First-principles data

| Compound | Symmetry | System | Method | Remark | Result |
|---|---|---|---|---|---|
| SrZrTi2O7 | C2, No. 5 | keeping the CaZrTi2O7 lattice | optB86b-vdW | - | hole effective mass (harmonic mean over directions) 1.968 m_0 |
| Sr2In2S5 | Ima2, No. 46 | - | PBEsol | - | hole effective mass (harmonic mean over directions) 0.471 m_0 |
| Sn3S4Se2 | - | nanosheet | PBEsol+D3 | - | hole effective mass (harmonic mean over directions) 0.403 m_0 |
| C20H8N2S4 | P2_1, No. 4 | at a pressure of 6 GPa | r2SCAN+D3(BJ) | - | hole effective mass (harmonic mean over directions) 1.252 m_0 |
| InGaSTe | R3m | - | TM | - | hole effective mass (harmonic mean over directions) 0.304 m_0 |
| Na2MnSiSe4 | P-4, No. 81 | - | PBEsol | doubtful | hole effective mass (harmonic mean over directions) 4.598 m_0 |
| Pb2SeBr2 | R-3m | -3.6% uniaxial strain along [1-100], other dimensions held | rev-vdW-DF2 | - | hole effective mass (harmonic mean over directions) 0.425 m_0; energy difference ΔE with respect to the unstrained lattice 6.747 meV per atom; σ_uniaxial (tensile > 0) -1.815 GPa |
| Pb3HgZnS5 | R3m | - | r2SCAN | - | hole effective mass (harmonic mean over directions) 0.382 m_0 |